First-principles data

[DFT-r2SCAN] TiHfN₂ (space group I4₁/amd): Fermi-level DOS projected onto Hf 5d orbitals (per eV per Hf atom) = 0.34, Fermi-level DOS projected onto Ti 3d orbitals (per eV per Ti atom) = 0.94, Fermi-level DOS projected onto N 2p orbitals (per eV per N atom) = 0.10
[DFT-r2SCAN] Ir₅Ti₂Ge (space group Pbam): Bader partial charge averaged over Ti sites = 1.63 e, Bader partial charge averaged over Ir sites = -0.74 e, Bader partial charge averaged over Ge sites = 0.46 e
[r2SCAN+rVV10 shifted to the HSE06 gap] TaMoS4 (space group Cm): RI (589 nm, ⊥ bc plane) = 2.58, refractive index nc at 589 nm = 3.00, refractive index along the b axis at 589 nm = 3.31
[r2SCAN+rVV10] C₁₆H₁₂NiO₁₂ (space group P-1): C44 = 22.9 GPa, C55 = 49.7 GPa, C66 = 19.0 GPa, C14 = -9.1 GPa, C15 = -31.1 GPa, C16 = 14.6 GPa
[DFT-r2SCAN] Be₅Pd₆Li (space group Immm): intraband plasma frequency = 5.90 eV, square root of the mean-square Fermi velocity = 8.45 ×10⁵ m/s, ρ0λ product = 13.6 ×10⁻¹⁶ Ω m², smallest principal plasma frequency = 5.54 eV, maximum plasma frequency = 6.22 eV, ρλ product along the best axis = 12.4 ×10⁻¹⁶ Ω m²
[DFT-r2SCAN] NbRu3 (space group I4/mmm): principal component of the electric field gradient at the niobium site = -1.51 ×10²¹ V/m², Nb quadrupolar asymmetry parameter ηQ = 0.00, absolute value of eQV_zz/h at the niobium nucleus = 11.7 MHz, max. NQR freq. (Nb) = 1.95 MHz
[DFT-r2SCAN] Pt₃Ca₂Ge (space group R-3m): width of the energy range where the principal components of Re ε differ in sign = 0.00 eV, absorptive part ε2 of the interband dielectric function averaged from 800 to 2500 nm = 39
[DFT-r2SCAN] LaCu4 (space group I4/mmm): real dielectric function ε1(633 nm) = -6.8, Im(ε) at 633 nm = 15
[DFT-r2SCAN] Sn₃PdSr₃Ge₂ (space group P-62m): Bader partial charge averaged over Sr sites = 1.35 e, Bader partial charge averaged over Pd sites = -0.84 e, Bader partial charge averaged over Sn sites = -0.27 e, Bader partial charge averaged over Ge sites = -1.20 e
[DFT-HSE06] AgBrCl₂ (space group R-3m): computed VBM–CBM gap = 1.68 eV
[DFT-HSE06] SiO₂ (space group P6₂22): computed VBM–CBM gap = 7.50 eV; vs measured: SiO2 (amorphous, fused silica): band gap 9.0 eV (298 K)
[r2SCAN+rVV10] laitakarite (Bi4Se3) (space group R-3m): imaginary part of the interband dielectric function at 0.5 eV = 30, imaginary part of the interband dielectric function at 0.75 eV = 24, imaginary part of the interband dielectric function at 1 eV = 22, imaginary part of the interband dielectric function at 1.25 eV = 21, imaginary part of the interband dielectric function at 1.5 eV = 20, imaginary part of the interband dielectric function at 2 eV = 20
[DFT-r2SCAN] Ag₅Pt₂ (space group C2/m): bulk elastic modulus = 138 GPa
[r2SCAN+U+rVV10] VCrKBr₆ (space group P-31c): principal component of the electric field gradient at the potassium site = -1.20 ×10²¹ V/m², K quadrupolar asymmetry parameter ηQ = 0.00, absolute value of eQV_zz/h at the potassium nucleus = 1.75 MHz, max. NQR freq. (K) = 0.873 MHz, principal component of the electric field gradient at the chromium site = 0.23 ×10²¹ V/m², Cr quadrupolar asymmetry parameter ηQ = 0.00
[DFT-r2SCAN] Ga₂MgSrSi (space group Imm2): bulk elastic modulus = 55 GPa
[DFT-r2SCAN] NbSnYb₂O₆ (space group C2/m): number of 5d electrons per ytterbium atom in filled states = 1.1, occupied Yb 5d band centre relative to EF = -5.29 eV, number of 4f electrons per ytterbium atom in filled states = 13.4, occupied Yb 4f band centre relative to EF = -1.08 eV, number of 5s electrons per tin atom in filled states = 1.6, occupied Sn 5s band centre relative to EF = -5.57 eV
[DFT-r2SCAN] InCu₂Ce (space group Fm-3m): imaginary part of the interband dielectric function at 0.5 eV = 56, imaginary part of the interband dielectric function at 0.75 eV = 52, imaginary part of the interband dielectric function at 1 eV = 44, imaginary part of the interband dielectric function at 1.25 eV = 35, imaginary part of the interband dielectric function at 1.5 eV = 20, imaginary part of the interband dielectric function at 2 eV = 9.4
[DFT-r2SCAN] In₄ZnAg (space group P4/mmm): mean atomic volume = 23.6 A^3/atom
[r2SCAN+rVV10] SnRb₂As₂S₆ (space group P-3): ⟨V_Bader⟩(Rb) = 27.2 Å3, ⟨V_Bader⟩(Sn) = 15.0 Å3, ⟨V_Bader⟩(As) = 20.4 Å3, ⟨V_Bader⟩(S) = 30.1 Å3
[DFT-r2SCAN] AmCe₂N₃ (space group Immm): computed VBM–CBM gap = 0.00 eV
[DFT-r2SCAN] CuRh₂Mg (space group C2/m): formation enthalpy = -0.16 eV per atom
[DFT-r2SCAN] TbIr2Si2 (space group I4/mmm): Fermi-level DOS projected onto Tb 5d orbitals (per eV per Tb atom) = 0.59, Fermi-level DOS projected onto Ir 5d orbitals (per eV per Ir atom) = 0.31, Fermi-level DOS projected onto Si 3p orbitals (per eV per Si atom) = 0.19
[DFT-r2SCAN] Li2Tl (space group Cmcm): imaginary part of the interband dielectric function at 3 eV = 13, imaginary part of the interband dielectric function at 5 eV = 3.2
[r2SCAN+rVV10] InS (space group P-6m2): E above hull = 14 meV atom⁻¹, cohesive energy = 3.55 eV per atom, mass per unit volume = 4.63 g cm⁻³; vs measured: InS (Pnnm): density 5.18 g/cm³